Calculated properties

HSE12s gives MnPdP [#189] (remark: not the ground state) a total magnetic moment per atom of 1.37 Bohr magnetons per atom.
PET-MAD-S 1.6 (machine-learned potential) predicts that ordered Ta0.125Nb0.875 [#71] has a wavenumber of the lowest-lying optical phonon at the Brillouin zone centre (negative if imaginary) of 58.11 cm^-1.